{"formula": "VTaSnS6", "sg": "P-31c", "xc": "SevenNet-l3i5 (machine-learned potential)", "remark": "doubtful: it includes the strain energy of another functional's geometry", "formation energy [eV/atom]": -0.71}
{"formula": "NiPt2PdGe2", "sg": "P3m1", "xc": "MACE-MPA-0 (machine-learned potential)", "formation energy [eV/atom]": -0.36}
{"formula": "WScLaO6", "sg": "P312", "case": "lattice parameters set to LaAlWO6 values", "xc": "r²SCAN", "calculated smallest direct gap [eV]": 3.963}
{"formula": "C6H11NSe5", "sg": "P1", "case": "P = 6 GPa", "xc": "r2SCAN+D3(BJ)-ATM", "hole mass (harmonic mean over directions) [m_e]": 1.674}
{"formula": "AlZnTi", "sg": "P63/mmc", "case": "uniaxial [1-100] strain of -1%", "xc": "MS1", "remark": "doubtful", "density of states within about 0.2 eV of the Fermi level [states/eV per atom]": 0.483}
{"formula": "IrC6N6H3", "sg": "P-31m", "xc": "MGGAC", "remark": "doubtful", "mean electron effective mass [m_e]": 1.21}
{"formula": "Ga3Ag5", "sg": "C2/m", "xc": "r²SCAN", "volume [Å³/atom]": 16.9}
{"formula": "Sn6S2PoTe3", "sg": "C2/m", "xc": "r²SCAN", "formation energy [eV/atom]": -0.25}
{"formula": "MgLa3Ru", "sg": "Pm-3m", "case": "-0.5% biaxial strain in the (001) plane", "xc": "AM05", "density of states within about 0.2 eV of the Fermi level [states/eV per atom]": 0.922, "energy relative to the unstrained cell [meV/atom]": 0.351, "mean in-plane stress, positive in tension [GPa]": -0.432}
{"formula": "Ru8Pd", "sg": "I4/mmm", "xc": "r²SCAN", "volume [Å³/atom]": 13.7}
{"formula": "Sc4Co2NiZn", "sg": "R-3m", "case": "+4.5% uniaxial strain along [1-100]", "xc": "MGGAC", "density of states within about 0.2 eV of the Fermi level [states/eV per atom]": 0.647}
{"formula": "Zr2N2Te", "sg": "P-3m1", "case": "uniaxial [11-20] strain of +0.75%", "xc": "r²SCAN", "mean transverse strain [%]": -0.232}
{"formula": "HgPb6STe6", "sg": "R3m", "xc": "r²SCAN", "formation energy [eV/atom]": -0.44}
{"formula": "C2CuN2Se2", "sg": "P21/c", "case": "lattice parameters set to C2HgN2Se2 values", "xc": "r2SCAN+D3(BJ)", "density of states within about 0.4 eV of the Fermi level [states/eV per atom]": 0.307, "spin polarisation near the Fermi level [%]": -46.02, "largest spin moment on one atom [μB]": 0.334}
{"formula": "Ag3Cd", "sg": "Pnma", "xc": "r²SCAN", "density [g/cm³]": 10.05, "mean distance to the nearest neighbour [Å]": 2.909, "lattice constant a [Å]": 5.109, "lattice constant b [Å]": 9.624, "lattice constant c [Å]": 5.859, "shortest distance from Ag to another atom [Å]": 2.891}
{"formula": "Cd5Hg3S7Se", "sg": "P3m1", "xc": "GLLB-SC", "mean electron effective mass [m_e]": 0.10}